First-principles data

Crystal & Symmetry & Case & Theory & Remark & Result \\
\hline
MgSnBi2 & I-42d, no. 122 & lead at the tin position (Pb_Sn), 10% Pb doping & HSE06 & doubtful: the k-points may have missed a band edge, or a crossing of bands & computed energy of the lowest unoccupied state relative to the highest occupied state 0.176 eV \\
In5AlN5As & P3m1, no. 156 & neutral arsenic on the indium site (As_In) (site 3 of 5), calculated in a cell of 36 atoms & HSE06 & - & computed energy of the lowest unoccupied state relative to the highest occupied state 0.000 eV \\
Ca2BiSbO6 & R3, no. 146 & neutral bismuth self-interstitial (Bi_i), calculated in a cell of 40 atoms & PBEsol & - & computed energy of the lowest unoccupied state relative to the highest occupied state 0.000 eV \\
Ra2ZnTeO6 & Fm-3m, no. 225 & copper at the zinc position (Cu_Zn), 1/4 substitution & HSE06 & - & computed energy of the lowest unoccupied state relative to the highest occupied state 2.283 eV; M_tot per cell 1 μB; maximum site-projected spin moment 0.813 μB \\